Simulation summary

DFT-PBEsol predicts that Zr substituting for Nb in GaNbO4 in I-4 (1 in 4) has a theoretical largest energy gap near the Fermi level of 4.876 eV and a theoretical HOMO-LUMO gap of 0.000 eV.

BEEF-vdW gives a neutral Br vacancy (site 2 of 2) in PtBr2I2 in P-1 (30-atom cell) a net spin magnetization integrated over the cell of 0.999 Bohr magnetons and a highest spin magnetic moment among all atomic sites of 0.340 Bohr magnetons.

SOGGA gives a two-dimensional crystal of Ta<sub>2</sub>Te<sub>2</sub>Se in C2/m, no. 12 (1 layer) (remark: doubtful: it includes the strain energy of another functional's geometry) a formation enthalpy of -0.5 eV per atom.

PET-OMat-S (machine-learned potential) predicts that the Ti<sub>2</sub>FeCoSb<sub>2</sub> (110) surface in I-42d, no. 122 (4.1 Å film) has a surface energy γ of 1.5 J m-2.

PET-OMAD-S (machine-learned potential) predicts that RuPdSb in F-43m has a v<sub>L</sub> (polycrystal) of 4.815 km s⁻¹, a polycrystalline transverse sound velocity of 2.306 km s⁻¹ and a Debye temperature from elastic constants of 293.6 K.

DFT (r2SCAN) gives MgZnSSe in Cm a unit-cell edge length a of 14.78 angstrom, a lattice parameter b of 4.007 angstrom and a c of 9.551 angstrom.

DFT (r2SCAN) predicts that Mg<sub>2</sub>Zn<sub>5</sub>Hg<sub>3</sub>S<sub>6</sub>Se<sub>4</sub> in C2, no. 5 has a formation enthalpy of -0.8 eV per atom.

DFT (r2SCAN) gives the Pd<sub>2</sub>AgCu<sub>3</sub> (101) surface in P4/mmm, no. 123 (11.4 Å film) a near-Fermi-level density of states (DOS, window half-width ≈ 0.2 eV) of 0.269 states/eV per atom.